Calculated properties

When a (101)-oriented tetragonal Ba1 P1 Ru1 surface [P4/nmm] (11.2 Å slab) is calculated with HSE06 (remark: doubtful: it includes the strain energy of another functional's geometry), the surface formation energy is 0.94 J/m^2.
We ran LDA on the (100) surface of Ti2NiAl [I4/mmm] (10.3 Å film) (remark: doubtful: it includes the strain energy of another functional's geometry) and found that its surface formation energy is 2.10 J/m^2.
Experimentally, Cu0.2Au0.8 (alloy) has a mean surface energy of 1.14 J/m² (1123 K). We ran HSE06 on the (101) surface of Au4Cu [I4/mmm] (11.3 Å film) (remark: doubtful: it includes the strain energy of another functional's geometry) and found that its surface formation energy is 1.11 J/m^2.
When a (001)-oriented tetragonal Ni4 P2 Y1 surface [P4_2/mnm] (8.9 Å slab) is calculated with SevenNet-l3i5 (machine-learned potential), the surface formation energy is 1.56 J/m^2.
When a (110)-oriented tetragonal Co1 Fe1 Pt1 surface [I4mm] (7.6 Å slab) is calculated with GGA-PBEsol, the surface formation energy is 2.53 J/m^2.
We ran MACE-MPA-0 (machine-learned potential) on a (110)-oriented chalcopyrite BeGeAs2 surface (7.6 Å slab) and found that its surface formation energy is 0.68 J/m^2.
We ran HSE06 on a (11-20)-oriented hexagonal K1 P1 Zn1 surface [P6_3/mmc] (6.1 Å slab) and found that its surface formation energy is 0.57 J/m^2.
When the (110) surface of PtO2 [Pa-3] (10.4 Å film) is calculated with MACE-MPA-0 (machine-learned potential), the surface formation energy is 1.37 J/m^2.
We ran LAK on the (110) surface of zinc-blende BePo [F-43m] (6.2 Å film) (remark: doubtful: it includes the strain energy of another functional's geometry) and found that its surface formation energy is 0.36 J/m^2.
We ran LDA on the (010) surface of CaPb2Te3 [Immm] (16.0 Å film) (remark: doubtful: it includes the strain energy of another functional's geometry) and found that its surface formation energy is 0.34 J/m^2.
When a (110)-oriented tetragonal Mn5 Ta4 Ti1 surface [P4/mmm] (6.4 Å slab) is calculated with r²SCAN (remark: doubtful), the surface formation energy is 2.73 J/m^2.
When a (110)-oriented tetragonal Au1 Pt5 surface [P4/mmm] (9.9 Å slab) is calculated with HISS (remark: doubtful: it includes the strain energy of another functional's geometry), the surface formation energy is 1.94 J/m^2.
We ran HSE06 on a (11-20)-oriented rhombohedral C1 Ga1 Hf2 surface [R-3m] (8.1 Å slab) (remark: doubtful: it includes the strain energy of another functional's geometry) and found that its surface formation energy is 2.57 J/m^2.
When the (11-20) surface of Be2Hf [P6/mmm] (11.3 Å film) is calculated with PET-OMAD-S (machine-learned potential), the surface formation energy is 2.42 J/m^2.
When a (110)-oriented tetragonal Co1 Ni3 Sc4 surface [P4/mmm] (6.6 Å slab) is calculated with HSE06 (remark: doubtful: it includes the strain energy of another functional's geometry), the surface formation energy is 1.56 J/m^2.
When a (11-20)-oriented trigonal C1 Hf1 Nb1 Sn1 surface [P-3m1] (8.2 Å slab) is calculated with SG4 (remark: doubtful: it includes the strain energy of another functional's geometry), the surface formation energy is 2.37 J/m^2.
We ran MACE-MPA-0 (machine-learned potential) on a (110)-oriented tetragonal Cs1 H2 K1 Pd1 surface [I4mm] (12.0 Å slab) and found that its surface formation energy is 0.21 J/m^2.
We ran MACE-MPA-0 (machine-learned potential) on the (100) surface of TiV5 [Cmmm] (8.6 Å film) and found that its surface formation energy is 2.21 J/m^2.
When a (001)-oriented tetragonal Ga2 Ge4 Ir4 Sr1 surface [I-42m] (13.4 Å slab) is calculated with OFR2 (remark: doubtful: it includes the strain energy of another functional's geometry), the surface formation energy is 1.75 J/m^2.
When a (110)-oriented orthorhombic La2 Ni1 Y1 surface [Pnma] (8.6 Å slab) is calculated with HISS (remark: doubtful: it includes the strain energy of another functional's geometry), the surface formation energy is 0.89 J/m^2.
When a (101)-oriented tetragonal Rh1 V1 surface [P4/mmm] (6.5 Å slab) is calculated with HSE06 (remark: doubtful: it includes the strain energy of another functional's geometry), the surface formation energy is 2.59 J/m^2.
When a (001)-oriented tetragonal Ir2 Mg1 O6 surface [P4_2/mnm] (18.5 Å slab) is calculated with GGA-PBEsol, the surface formation energy is 2.47 J/m^2.
When a (100)-oriented orthorhombic As2 B2 Ga1 Sb1 surface [Imm2] (7.1 Å slab) is calculated with mBEEF (remark: doubtful: it includes the strain energy of another functional's geometry), the surface formation energy is 0.65 J/m^2.
We ran r²SCAN on a (11-20)-oriented hexagonal C2 Ga1 Zn1 Zr4 surface [P-6m2] (6.6 Å slab) and found that its surface formation energy is 1.83 J/m^2.
We ran SevenNet-0 (machine-learned potential) on the (010) surface of TaNb2W2Mo [Amm2] (6.8 Å film) and found that its surface formation energy is 2.98 J/m^2.
We ran r²SCAN on a (100)-oriented tetragonal Al2 Ni2 Sc1 surface [P4/nmm] (5.7 Å slab) and found that its surface formation energy is 1.78 J/m^2.
When a (100)-oriented tetragonal As1 Ge1 Nb1 surface [P4/nmm] (7.1 Å slab) is calculated with GGA-PBEsol, the surface formation energy is 1.74 J/m^2.
We ran HSE06 on a (100)-oriented tetragonal Ag3 In1 surface [I4/mmm] (6.2 Å slab) (remark: doubtful: it includes the strain energy of another functional's geometry) and found that its surface formation energy is 0.82 J/m^2.
When a (11-20)-oriented rhombohedral B2 Ga2 In1 Sb5 surface [R3m] (8.2 Å slab) is calculated with HSE06 (remark: doubtful: it includes the strain energy of another functional's geometry), the surface formation energy is 0.33 J/m^2.
When a (001)-oriented tetragonal C1 N4 Ti5 surface [I4/mmm] (10.6 Å slab) is calculated with LDA (remark: doubtful: it includes the strain energy of another functional's geometry), the surface formation energy is 1.92 J/m^2.
When a (11-20)-oriented trigonal C2 Nb1 Ta2 W1 surface [P3m1] (7.7 Å slab) is calculated with LDA (remark: doubtful: it includes the strain energy of another functional's geometry), the surface formation energy is 3.92 J/m^2.
When a (010)-oriented monoclinic Cd3 Cs1 Li1 O4 surface [Cm] (7.5 Å slab) is calculated with TM (remark: doubtful: it includes the strain energy of another functional's geometry), the surface formation energy is 0.86 J/m^2.